Computed values

the reaction Ru(CH2CHCH2)2(cod)* → Ru(CH2CHCH2)(CH2CCH2)(cod)* + H* on Ru(0001) precovered with 7.5 CO per nm² (1.59 nm² cell, cod: 1,5-cyclooctadiene) was studied in harmonic transition-state theory on optB88-vdW//rev-vdW-DF2 (remark: the same calculation in rev-vdW-DF2 missed its lab check on clean surfaces' barriers; any barrier to entering the layer is left out; may be too fast, as any rise to the separated fragments isn't counted), where its log10 of the reaction probability per collision from the gas (300 °C, if the layer doesn't block it) equals 0.0.

Within r2SCAN+rVV10, a regular Ge-Ge bond site near the interface in model 2 of the GeO2/Ge(001) stack (0.0 Å into the Ge from interface 1, total charge 0, reaction: Ge-Ge + HF → Ge-F + H-Ge) (remark: one path at one site in one model; may include a change elsewhere in the stack; the products have a lower arrangement; not checked against measurements) is found to have an energy of the final state relative to the neutral site alone and HF in the gas of 0.18 eV.

Within HSE06 on r2SCAN geometries, a Ga atom (bonded to 4 O; 3.22 Å from the defect) at interstitial H (charge +1; as a hydroxyl; nearest metals Ga at 2.4 Å, In at 2.5 Å, In at 2.8 Å, In at 2.9 Å and In at 3.0 Å) in a-In–Ga–Zn–O with cation ratio In:Ga:Zn = 3:2:1 (remark: such values missed their lab check; a learned potential made the glass) is found to have a quadrupole coupling C_Q of ⁷¹Ga of 11.6 MHz.

the aqueous conversion of [RuO2(C2O4)(H2O)] (trigonal bipyramidal, triplet, ligand bound by 2 carboxyl O) to [RuO(C2O4)(OH)2] (trigonal bipyramidal, singlet, ligand bound by 2 carboxyl O) (balanced by liquid water; ligand, in any protonation state: oxalate) was studied in ωB97M-V/SMD//B3LYP-D4 with 12 explicit outer waters and a learned potential's vibrations (remark: not checked against measurements; unsure by about 10 kJ/mol), where its standard Gibbs energy change at 25 °C equals 31.0 kJ/mol.

Within DD-r2SCAN, cobalt replacing titanium in anatase (TiO2) (overall spin moment 3 μB when the defect charge is 0, 4 μB when it is -1, metastable arrangement when it is 0) (remark: the same atoms are lower as another defect) is found to have a mass-weighted displacement ΔQ between the charge states (0/-1) of 2.72 amu^½ Å and a largest displacement of an atom between the charge states (0/-1) of 0.27 Å.

Within DFT-r2SCAN, a Ga atom (neighbours O at 1.81, 1.87, 1.88 and 1.93 Å; nearest metal Ga at 2.99 Å; 4.33 Å from the defect) at an O vacancy holding one H (charge 0; as H on metal; the missing O was bonded to 3 Ga; nearest metals Ga at 1.5 Å, Ga at 1.7 Å, Ga at 2.7 Å, Ga at 2.8 Å and Ga at 3.4 Å) in amorphous form of Ga2O3 (remark: a learned potential made the glass; this form is never the stable one in HSE06) is found to have a net s spin on the atom (in its PAW sphere) of 0.005 electrons, a net p spin on the atom (in its PAW sphere) of 0.004 electrons and a net d spin on the atom (in its PAW sphere) of 0.001 electrons.

Within DFT-r2SCAN, Cr at the coincidence interface of Ir(111) with O-terminated α-quartz SiO2(0001) (one solute atom per 0.83 nm², matched at 13:4 surface cells, rotated by 13.9°, SiO2 strained by -0.4% and -0.4%) (remark: not checked against measurements; an idealized interface, with no sites tried inside the SiO2; the partner has distorted; the fracture surfaces are metastable; the bare oxygen-rich face may have a lower form) is found to have a free-surface segregation energy from a substitutional site in bulk Ir (negative if bound) (solute on the Ir fracture surface) of -0.39 eV.

Within DFT-r2SCAN, a native carbon interstitial paired with a native carbon interstitial in 4H-SiC (4H polytype, charge +1, Cs symmetry, local vibrational mode: the 3rd highest of 4, shared by the defect's C and C) is found to have a share of the mode's kinetic energy (on the other of the defect's two C) of 0.48, a share of the mode's kinetic energy (on one of the defect's two C) of 0.21, a share of the mode's kinetic energy (on a C 1.43 Å from the defect's C) of 0.15, a share of the mode's kinetic energy (on a C 1.39 Å from the defect's C) of 0.12 and an angle of the motion from the c axis (for the other of the defect's two C) of 46 degrees.

CH3N* dissociation to CH2N* + H* on the CoSi2(110) surface exposing both Co and Si was studied in harmonic transition-state theory on optB88-vdW//rev-vdW-DF2 (remark: the same calculation in rev-vdW-DF2 missed its lab check on barriers), where its log10 of the forward rate constant in s⁻¹ (200 °C) equals 0.1, its log10 of the forward rate constant in s⁻¹ (300 °C) equals 2.2, its log10 of the forward rate constant in s⁻¹ (400 °C) equals 3.6 and its log10 of the backward rate constant in s⁻¹ (300 °C, per site at unit coverages) equals 8.4.

layered hexagonal (held flat) Zn0.67Mg0.33O with Se on 2.08% of the anion sites (stress-free, one quasi-random Zn32Mg16O47Se cell) was studied in DFT-r2SCAN (remark: not checked against measurements), where its energy relative to the wurtzite phase equals 75.3 meV per formula unit.

Within DFT-r2SCAN, an O atom (bonded to 3 Ga; 3.43 Å from the defect) at an O vacancy with one H 2.9 Å away (charge -1; as H on metal; the missing O was bonded to 3 Ga; the metals nearest to the vacant site are Ga at 1.6 Å, Ga at 1.6 Å, Ga at 2.1 Å, Ga at 3.4 Å and Ga at 3.4 Å) in amorphous Ga-Zn oxide (Ga:Zn = 5:1) (remark: such values missed their lab check; a learned potential made the glass; metals trap two of the electrons) is found to have a quadrupole coupling C_Q of ¹⁷O of 5.93 MHz and a field-gradient asymmetry η of 0.46.

the reaction Pt(CH2CHCH2)2(g) + 2 CH3CH2I(g) + H2(g) → Pt(s) + 5 C2H4(g) + 2 HI(g) was studied in ωB97M(2) with measured sublimation enthalpies (remark: the same calculation in ωB97M-V missed its lab check), where its reaction enthalpy at 298 K equals 1.39 eV.

An O atom (bonded to 2 In and 2 Zn; 3.20 Å from the defect) at interstitial H (charge -1; as a hydroxyl; nearest metals Zn at 2.6 Å, Zn at 2.6 Å, In at 2.6 Å, In at 2.6 Å and Ga at 2.7 Å) in a-In–Ga–Zn–O with cation ratio In:Ga:Zn = 5:1:3 was studied in HSE06 on r2SCAN geometries (remark: such values missed their lab check; a learned potential made the glass; metals trap two of the electrons, and in HSE06 such forms are almost never as stable as charge +1; includes a lasting rearrangement of the glass), where its quadrupole coupling C_Q of ¹⁷O equals -0.53 MHz.

a single Ga adatom on a MoTe2 monolayer was studied in transition-state theory on r2SCAN+rVV10 (remark: this method missed its lab check on barriers), where its rate per path of hopping in the easiest direction (25 °C) equals 2.6e+08 s⁻¹, its rate per path of hopping in the easiest direction (100 °C) equals 1.9e+09 s⁻¹, its rate per path of hopping in the easiest direction (250 °C) equals 1.8e+10 s⁻¹ and its rate per path of hopping in the easiest direction (400 °C) equals 6.2e+10 s⁻¹.

the surface reaction HI(ads) + F(ads) → HF(ads) + I(ads) on Rh(111) bearing 11.9 preadsorbed F per nm² (lateral cell area: 1.01 nm²) was studied in RPBE//rev-vdW-DF2 (remark: an adsorbed state may be short-lived; the path may rise further; only an estimate, as no saddle converged; the top lies below the separated reactants or products), where its activation barrier from the separately adsorbed reactants equals -0.71 eV and its reverse activation barrier from the separately adsorbed products equals 2.56 eV.

a Si adatom on Mo(211) was studied in transition-state theory on PBEsol with r2SCAN+rVV10's prefactor (remark: the same calculation in r2SCAN+rVV10 missed its lab check on barriers; the prefactor is assumed, and may be tenfold off), where its rate per path of exchange with a surface atom (25 °C) equals 1.9e-16 s⁻¹, its rate per path of exchange with a surface atom (100 °C) equals 9.7e-11 s⁻¹, its rate per path of exchange with a surface atom (250 °C) equals 0.00031 s⁻¹ and its rate per path of exchange with a surface atom (400 °C) equals 1.2 s⁻¹.